DFT results

Q: What does r2SCAN+rVV10 give for rhombohedral Sb2TeSe2 (R-3m, #166)?
A: The mn* parallel to the (001) plane is 0.11 m0 and the electron effective mass me* along the c direction is 0.25 m0.

Task: estimate the r2SCAN+U result for monoclinic vanadium(III) oxide (C2/c, #15).
Answer: calculated band gap 0.77 eV
Experiment gives it an optical gap of 0.66 eV (monoclinic, low-temperature insulating phase).

Q: What does DFT (r2SCAN) give for orthorhombic BiSc5Se4 (Immm, #71)?
A: The minimum Sc–Se interatomic distance is 2.70 Å and the minimum Bi–Sc interatomic distance is 2.80 Å.

Task: estimate the hybrid DFT (HSE06) result for rhombohedral Rb2YMg3F12 (R-3m, #166).
Answer: maximum absolute local magnetic moment on F (atomic-sphere integration) 0.16 Bohr magnetons

Task: estimate the DFT (r2SCAN) result for orthorhombic TiCuB (Cmcm, #63).
Answer: formation energy from the elements -0.64 eV per atom

Task: estimate the r2SCAN+rVV10 result for C7H9BrClNO4 (P-1).
Answer: N 2p PDOS per atom integrated over occupied states 3.9, band center ε_2p − E_VBM of occupied N states -7.89 eV, Br 4p PDOS per atom integrated over occupied states 5.0, band center ε_4p − E_VBM of occupied Br states -2.03 eV, Cl 3p PDOS per atom integrated over occupied states 1.4 and band center ε_3p − E_VBM of occupied Cl states -8.19 eV

Task: estimate the DFT (r2SCAN) result for La3NiSi3 (Imm2).
Answer: elastic constant C11 118 GPa, elastic constant C12 46.4 GPa, elastic constant C13 50.1 GPa, elastic constant C22 122 GPa, elastic constant C23 44.1 GPa and elastic constant C33 110 GPa

Q: What does DFT (r2SCAN) give for orthorhombic Sr3Zn2Ga9 (Immm, #71)?
A: The ħω_p (intraband, unscreened) is 4.49 eV, the unscreened plasma energy (minimum over polarisation directions) is 3.94 eV, the lowest bulk plasmon energy is 12.92 eV, the −ε1/ε2 at 633 nm is 0.09, the percentage of solar radiation absorbed by an opaque slab is 34 % and the visible transmittance T_vis at a film thickness of 10 nm is 15 %.

Task: estimate the DFT (r2SCAN) result for orthorhombic Mo4N3 (Imm2, #44).
Answer: ε2 at 0.5 eV excluding the intraband (Drude) term 81, ε2 at 0.75 eV excluding the intraband (Drude) term 41, ε2 at 1 eV excluding the intraband (Drude) term 43, ε2 at 1.25 eV excluding the intraband (Drude) term 34, ε2 at 1.5 eV excluding the intraband (Drude) term 26 and ε2 at 2 eV excluding the intraband (Drude) term 25

Task: estimate the r2SCAN+rVV10 result for cubic Rb2RuBr6 (Fm-3m, #225).
Answer: μ_0M_s 0.085 T

Task: estimate the DFT (r2SCAN) result for monoclinic Ni2Rh2Ir5 (C2/m, #12).
Answer: total magnetic moment per atom 0.00 Bohr magnetons per atom

Task: estimate the DFT (r2SCAN) result for rhombohedral Mg2MnPd4Sb (R-3m, #166).
Answer: average Bader charge of Mg 1.61 e, average Bader charge of Mn 0.77 e, average Bader charge of Pd -1.01 e and average Bader charge of Sb 0.04 e

Q: What does DFT (r2SCAN) give for monoclinic Hf3Ti4Sn2 (C2/m, #12)?
A: The ρλ along the worst axis is 66.9 ×10⁻¹⁶ Ω m².

Task: estimate the DFT (r2SCAN) result for monoclinic Y4PSe2S (P2/m, #10).
Answer: cell volume per atom 23.0 Å^3/atom

Task: estimate the DFT (r2SCAN) result for the 121Sb Mössbauer spectrum of hexagonal manganese antimonide.
Answer: Sb Mössbauer isomer shift with respect to InSb -0.11 mm/s, eQV_zz(Sb) -1.69 mm/s, electric field gradient (EFG) Vzz at antimony nuclei 3.85 ×10²¹ V/m² and asymmetry parameter of the electric field gradient at Sb 0.00

Q: What does DFT (r2SCAN) give for tetragonal BaAuGe3 (I4mm, #107)?
A: The compression modulus is 69 GPa.

Task: estimate the r2SCAN+U result for Ba2Fe6O11 (Pnnm).
Answer: B/G 2.52, speed of sound (longitudinal) 5.58 km/s, transverse acoustic velocity 2.84 km/s, mean sound velocity vm 3.18 km/s, TD 392 K and minimal lattice thermal conductivity (k_min) 1.1 W/(m K)

Task: estimate the DFT (r2SCAN) result for cubic LaTa4O12 (Im-3m, #229).
Answer: volume-normalised absorption cross-section of a small spherical particle in water over 400–700 nm 0.55 μm²/μm³ and volume-normalised absorption cross-section of a small spherical particle in water over 700–1350 nm 2.1 μm²/μm³

Task: estimate the DFT (r2SCAN) result for tetragonal HfRuPt2 (P4/mmm, #123).
Answer: elastic constant C11 387 GPa, elastic constant C12 198 GPa, elastic constant C13 181 GPa, elastic constant C33 412 GPa, elastic constant C44 174 GPa and elastic constant C66 182 GPa

Q: What does DFT (r2SCAN) give for monoclinic Sr2CaBiO6 (C2/m, #12)?
A: The mean Bader atomic volume of strontium is 17.6 Å³, the mean Bader atomic volume of calcium is 11.3 Å³, the mean Bader atomic volume of bismuth is 12.2 Å³ and the mean Bader atomic volume of oxygen is 15.7 Å³.

Q: What does DFT (r2SCAN) give for Ta7Nb2 (P-3m1)?
A: The electric field gradient (EFG) Vzz at niobium nuclei is 0.49 ×10²¹ V/m², the asymmetry parameter of the electric field gradient at Nb is 0.00, the Nb NQCC (absolute value) is 3.79 MHz and the Nb NQR frequency ν_NQR (highest line) is 0.632 MHz.

Task: estimate the DFT (r2SCAN) result for orthorhombic Sc4CO (Imma, #74).
Answer: ħω_p (intraband, unscreened) 2.88 eV, unscreened plasma energy (minimum over polarisation directions) 2.74 eV, lowest bulk plasmon energy 13.14 eV, percentage of solar radiation absorbed by an opaque slab 54 %, visible transmittance T_vis at a film thickness of 10 nm 43 % and hyperbolic bandwidth 0.00 eV

Q: What does r2SCAN+rVV10 give for MnSbS2Cl (Pnma)?
A: The separation of the two highest valence bands in the VBM spin channel is 0.00 eV.

Task: estimate the DFT (r2SCAN) result for monoclinic ordered AgGaSe1.5S0.5 (C2, #5).
Answer: electron effective mass for density of states calculations 0.13 m0, Nc at room temperature 1.2e+18 per cm³, CB1–CB2 separation 1.70 eV, hole mass 0.68 m0, valence band DOS mass 0.82 m0 and effective density of states in the valence band at room temperature 1.9e+19 per cm³